Computed values

PBEsol run on Ru at the fcc Ir Σ5 (310)[001] symmetric tilt GB, one solute atom per 0.94 nm² (remark: the same calculation in r2SCAN missed its lab check) finished: energy change on moving the solute from a substitutional site in bulk Ir to the most stable segregation site = -0.06 eV